[PBE] HgCdS2 in R3m, rhombohedral: average volume per atom = 26.5 Å³/atom